Relaxed structures from a DFT study of Se on O's site in Al2O3 (R-3c)

They can include metastable forms and reference structures, such as a clean host or a free molecule. Learned potentials proposed many of the starting structures, and made any amorphous part.

A periodic cell (Al76O113Se), relaxed in HSE06:
190
Lattice="4.7529 10.9763 -4.3267 7.1293 -9.6043 -4.3267 -11.8822 -1.372 -4.3267" pbc="T T T"
O -0.721 -1.48 -11.901
O 1.649 0.108 -11.898
O -0.914 1.378 -11.893
Al 0.003 -0.003 -11.061
Al 0.005 -2.745 -10.577
Al -2.356 1.385 -10.577
Al 2.375 1.362 -10.584
O 3.297 -0.016 -9.758
O 5.502 1.252 -9.784
O 3.103 2.852 -9.753
O -1.673 -5.363 -9.703
O -3.843 -4.094 -9.707
O 0.916 -4.119 -9.733
O -1.643 -2.851 -9.724
O 3.096 -2.86 -9.742
O -3.994 -1.279 -9.746
O 0.722 -1.268 -9.744
O 5.49 -1.261 -9.745
O -1.456 -0.002 -9.737
O -4.002 1.262 -9.741
O 0.725 1.25 -9.744
O -1.638 2.861 -9.729
O -3.803 4.128 -9.731
O 0.926 4.12 -9.732
O -1.637 5.382 -9.724
Al 4.757 2.723 -8.965
Al -4.765 -5.472 -8.873
Al -0.008 -5.488 -8.892
Al -2.372 -1.375 -8.888
Al 2.372 -1.384 -8.91
Al 7.143 -1.356 -8.897
Al 0.006 2.743 -8.893
Al -4.709 2.762 -8.884
Al -2.372 6.861 -8.893
Al -4.751 -8.221 -8.394
Al -2.383 -4.116 -8.39
Al 2.367 -4.12 -8.414
Al -4.752 -0.001 -8.42
Al -0.025 -0.006 -8.431
Al 4.773 -0.029 -8.448
Al 9.525 -0.004 -8.425
Al -2.358 4.124 -8.404
Al 2.402 4.104 -8.406
Al -4.752 8.229 -8.408
O 4.081 1.453 -7.676
O 4.127 4.039 -7.661
O -0.922 -9.607 -7.577
O -3.104 -8.346 -7.566
O -0.73 -6.751 -7.572
O -5.483 -6.741 -7.555
O -3.303 -5.481 -7.554
O 1.451 -5.49 -7.577
O -5.486 -4.223 -7.564
O -0.731 -4.23 -7.565
O 4.011 -4.225 -7.568
O -3.108 -2.631 -7.564
O 1.64 -2.647 -7.57
O 6.372 -2.608 -7.562
O -5.678 -1.37 -7.583
O -0.929 -1.376 -7.572
O 3.823 -1.383 -7.592
O 8.589 -1.363 -7.572
O 1.622 -0.161 -7.61
O -3.11 -0.112 -7.577
O 6.423 -0.122 -7.591
O -5.501 1.492 -7.592
O -0.738 1.475 -7.574
O 8.82 1.478 -7.581
O -3.295 2.748 -7.571
O 1.43 2.71 -7.626
O 6.336 2.704 -7.646
O -5.469 4.012 -7.568
O -0.723 4.006 -7.555
O 8.796 4.01 -7.576
O -7.857 5.62 -7.554
O -3.101 5.602 -7.569
O 1.666 5.586 -7.552
O -5.668 6.859 -7.568
O -0.917 6.86 -7.569
O -3.099 8.118 -7.575
Al 2.384 1.264 -6.867
Al 2.376 -6.864 -6.752
Al -2.368 9.607 -6.75
Al -7.122 -6.853 -6.723
Al -2.38 -6.86 -6.725
Al -0.011 -2.751 -6.73
Al -4.762 -2.738 -6.733
Al 4.731 -2.737 -6.722
Al 9.506 -2.702 -6.689
Al 7.221 1.306 -6.743
Al -7.154 1.387 -6.737
Al -2.378 1.37 -6.732
Al -4.748 5.49 -6.727
Al -0.002 5.493 -6.721
Al 4.772 5.519 -6.741
Al 5.101 2.786 -6.384
Al 2.392 -9.6 -6.271
Al 0.004 -5.494 -6.251
Al -2.388 -1.379 -6.252
Al -2.385 6.868 -6.255
Al 2.375 6.901 -6.261
Al -4.747 -5.487 -6.237
Al 4.744 -5.474 -6.249
Al -7.133 -1.372 -6.248
Al 2.363 -1.413 -6.247
Al 7.116 -1.381 -6.243
Al -9.528 2.737 -6.177
Al -4.765 2.743 -6.249
Al 0.013 2.731 -6.229
Al 7.144 6.856 -6.248
O 5.586 4.298 -5.453
O 3.133 -8.116 -5.435
O 0.946 -6.874 -5.44
O 5.667 -6.849 -5.401
O -1.647 -5.602 -5.412
O 3.107 -5.594 -5.415
O 7.837 -5.584 -5.36
O -8.774 -4.009 -5.404
O -4.024 -4.004 -5.399
O 0.726 -4.012 -5.407
O 5.476 -3.996 -5.402
O 3.293 -2.762 -5.409
O -6.209 -2.745 -5.41
O -1.462 -2.749 -5.412
O -8.784 -1.493 -5.397
O -4.031 -1.486 -5.415
O 0.713 -1.498 -5.409
O 5.469 -1.479 -5.407
O 3.089 0.04 -5.431
O -6.403 0.115 -5.411
O -1.676 0.103 -5.409
O 0.857 1.328 -5.384
O 5.756 1.339 -5.449
O -8.588 1.368 -5.39
O -3.84 1.373 -5.419
O -6.406 2.632 -5.405
O -1.656 2.632 -5.406
Se 3.181 2.769 -5.409
O -4.034 4.225 -5.409
O 0.653 4.282 -5.364
O -1.495 5.508 -5.395
O 3.309 5.613 -5.362
O 0.721 6.764 -5.405
O 5.499 6.771 -5.408
O 3.109 8.368 -5.413
O 0.929 9.612 -5.418
Al 4.766 -8.231 -4.571
Al -2.373 -4.124 -4.571
Al 2.374 -4.118 -4.562
Al -9.513 -0.008 -4.559
Al -4.758 -0.002 -4.581
Al -0.043 -0.023 -4.571
Al 4.726 0.013 -4.584
Al -2.398 4.108 -4.568
Al 4.756 8.238 -4.564
Al 2.238 4.439 -4.431
Al 2.419 -6.843 -4.127
Al -4.751 -2.747 -4.092
Al 0.001 -2.746 -4.091
Al 4.749 -2.737 -4.081
Al -7.128 1.369 -4.091
Al -2.382 1.375 -4.09
Al -0.108 5.526 -4.072
Al 4.774 5.515 -4.074
Al 2.274 1.326 -3.951
O 1.672 -5.372 -3.26
O -5.474 -1.266 -3.262
O -0.74 -1.267 -3.252
O -3.299 -0.001 -3.256
O -5.475 1.258 -3.261
O -3.112 2.858 -3.255
O -0.919 -4.106 -3.25
O 3.839 -4.112 -3.24
O -3.103 -2.855 -3.246
O 1.649 -2.86 -3.245
O 4.017 -1.269 -3.239
O 1.421 -0.043 -3.205
O 4.006 1.222 -3.19
O -0.745 1.256 -3.228
O -0.954 4.127 -3.227
O 3.81 4.22 -3.155
O 1.549 5.466 -3.17
O 1.591 2.89 -3.141
Al -2.378 -1.362 -2.41
Al 2.38 -1.396 -2.384
Al -0.041 2.751 -2.37
Al -0.006 -0.005 -1.909
O 0.92 -1.377 -1.072
O -1.646 -0.107 -1.084
O 0.715 1.478 -1.059

A periodic cell (Al76O113Se), relaxed in DD-r2SCAN (32.2% exact exchange):
190
Lattice="4.7188 10.8976 -4.2966 7.0782 -9.5354 -4.2966 -11.797 -1.3622 -4.2966" pbc="T T T"
O -0.718 -1.47 -11.818
O 1.636 0.105 -11.815
O -0.907 1.366 -11.81
Al 0.002 -0.004 -10.983
Al 0.004 -2.727 -10.504
Al -2.34 1.373 -10.504
Al 2.357 1.351 -10.511
O 0.908 -4.092 -9.665
O -1.632 -2.832 -9.656
O 3.073 -2.841 -9.673
O -3.966 -1.272 -9.678
O 0.716 -1.262 -9.676
O 5.45 -1.255 -9.677
O -1.447 -0.004 -9.669
O 3.272 -0.018 -9.69
O 0.719 1.24 -9.675
O 5.462 1.241 -9.715
O -3.974 1.252 -9.673
O -1.627 2.838 -9.661
O 3.08 2.829 -9.685
O -3.777 4.097 -9.663
O 0.918 4.088 -9.664
O -1.626 5.342 -9.656
O -1.662 -5.326 -9.634
O -3.817 -4.066 -9.639
Al 4.723 2.702 -8.903
Al -4.732 -5.435 -8.81
Al -0.008 -5.45 -8.829
Al -2.356 -1.367 -8.825
Al 2.354 -1.376 -8.846
Al 7.091 -1.349 -8.834
Al -4.676 2.74 -8.822
Al 0.005 2.721 -8.83
Al -2.356 6.81 -8.83
Al 2.35 -4.093 -8.356
Al -4.719 -0.003 -8.363
Al -0.026 -0.008 -8.372
Al 4.738 -0.031 -8.389
Al 9.455 -0.005 -8.367
Al -4.718 -8.164 -8.336
Al -2.367 -4.088 -8.332
Al -2.342 4.093 -8.346
Al 2.385 4.073 -8.349
Al -4.719 8.168 -8.35
O 1.61 -0.161 -7.556
O 4.05 1.441 -7.623
O 1.419 2.688 -7.573
O 6.291 2.683 -7.593
O 4.099 4.009 -7.609
O -0.915 -9.54 -7.524
O -3.083 -8.287 -7.513
O -5.445 -6.695 -7.502
O -0.726 -6.705 -7.518
O 1.441 -5.452 -7.524
O -3.279 -5.444 -7.501
O -5.448 -4.194 -7.51
O -0.727 -4.201 -7.512
O 3.981 -4.195 -7.515
O -3.087 -2.614 -7.51
O 1.626 -2.631 -7.517
O 6.325 -2.592 -7.509
O -5.637 -1.362 -7.53
O -0.923 -1.368 -7.519
O 3.796 -1.375 -7.538
O 8.527 -1.355 -7.519
O -3.089 -0.112 -7.524
O 6.376 -0.122 -7.538
O -5.464 1.479 -7.539
O -0.734 1.462 -7.522
O 8.755 1.465 -7.528
O -3.271 2.726 -7.519
O -5.431 3.982 -7.515
O -0.719 3.976 -7.502
O 8.731 3.98 -7.523
O 1.653 5.543 -7.498
O -7.802 5.578 -7.501
O -3.08 5.559 -7.516
O -5.628 6.808 -7.514
O -0.911 6.809 -7.516
O -3.078 8.059 -7.523
Al 2.365 1.253 -6.817
Al -7.072 -6.805 -6.675
Al -2.364 -6.812 -6.677
Al 2.358 -6.817 -6.704
Al -4.729 -2.72 -6.685
Al -0.012 -2.733 -6.682
Al 4.696 -2.719 -6.674
Al 7.167 1.296 -6.696
Al -7.104 1.375 -6.688
Al -2.362 1.359 -6.684
Al -4.715 5.449 -6.679
Al -0.003 5.452 -6.673
Al 4.737 5.478 -6.693
Al -2.352 9.536 -6.702
Al 9.436 -2.684 -6.64
Al 5.063 2.764 -6.343
Al 2.374 -9.533 -6.228
Al 0.003 -5.456 -6.208
Al -4.714 -5.449 -6.194
Al 4.71 -5.437 -6.205
Al -7.083 -1.365 -6.205
Al -2.371 -1.37 -6.209
Al 2.345 -1.405 -6.205
Al 7.064 -1.373 -6.2
Al -4.731 2.722 -6.206
Al 0.011 2.71 -6.186
Al -2.369 6.816 -6.212
Al 2.357 6.85 -6.218
Al 7.093 6.806 -6.205
Al -9.46 2.717 -6.134
O 3.11 -8.06 -5.398
O 0.938 -6.826 -5.403
O 5.624 -6.801 -5.363
O -1.636 -5.563 -5.374
O 3.085 -5.555 -5.377
O -8.711 -3.982 -5.366
O -3.996 -3.978 -5.361
O 0.72 -3.986 -5.368
O 5.436 -3.969 -5.364
O -6.166 -2.727 -5.372
O -1.454 -2.731 -5.373
O 3.267 -2.744 -5.372
O -8.722 -1.484 -5.359
O -4.003 -1.477 -5.377
O 0.707 -1.489 -5.371
O 5.43 -1.469 -5.369
O 3.066 0.036 -5.392
O -6.358 0.112 -5.373
O -1.665 0.1 -5.37
O 5.714 1.327 -5.413
O -8.529 1.357 -5.352
O -3.815 1.361 -5.381
O -6.36 2.612 -5.367
O -1.645 2.612 -5.368
Se 3.159 2.751 -5.371
O -4.006 4.192 -5.371
O 5.546 4.265 -5.417
O -1.485 5.466 -5.357
O 0.715 6.714 -5.367
O 5.459 6.722 -5.37
O 3.086 8.306 -5.375
O 0.921 9.541 -5.38
O 7.78 -5.545 -5.322
O 0.849 1.316 -5.347
O 0.648 4.25 -5.325
O 3.283 5.572 -5.323
Al 4.693 0.011 -4.55
Al 4.73 -8.174 -4.538
Al -2.357 -4.096 -4.538
Al 2.357 -4.09 -4.529
Al -9.445 -0.01 -4.526
Al -4.725 -0.004 -4.548
Al -0.044 -0.025 -4.538
Al -2.381 4.077 -4.535
Al 4.721 8.177 -4.531
Al 2.221 4.405 -4.397
Al 2.4 -6.795 -4.099
Al -4.718 -2.729 -4.064
Al 0 -2.729 -4.063
Al 4.714 -2.719 -4.053
Al -7.078 1.357 -4.063
Al -2.366 1.364 -4.062
Al -0.107 5.485 -4.044
Al 4.739 5.475 -4.046
Al 2.257 1.314 -3.925
O 1.659 -5.335 -3.237
O -0.913 -4.078 -3.226
O 3.811 -4.084 -3.217
O -3.083 -2.836 -3.223
O 1.636 -2.84 -3.222
O -5.436 -1.259 -3.239
O -0.736 -1.261 -3.228
O 3.987 -1.263 -3.216
O -3.275 -0.003 -3.234
O 1.41 -0.044 -3.183
O -5.437 1.248 -3.238
O -0.741 1.246 -3.205
O 3.975 1.212 -3.167
O -3.091 2.835 -3.232
O -0.947 4.095 -3.204
O 1.578 2.867 -3.118
O 3.782 4.191 -3.131
O 1.536 5.426 -3.146
Al -2.362 -1.354 -2.392
Al 2.362 -1.387 -2.367
Al -0.042 2.729 -2.352
Al -0.007 -0.007 -1.896
O 0.912 -1.369 -1.064
O -1.635 -0.108 -1.076
O 0.709 1.465 -1.052
